Computed values

Crystal  Symmetry  System  Functional  Result
ZrRh₂Pd  No. 123  -  HSE06  formation energy -0.87 eV/atom
TaNb₃AsBi₃  No. 25  +1.2% uniaxial deformation along [010]  r2SCAN  lattice constant a 3.671 Å; lattice constant b 3.769 Å; lattice constant c 12.55 Å; density 11.10 g/cm³; mean distance to the nearest neighbour 2.784 Å; shortest distance from Ta to its first shell of neighbours 2.845 Å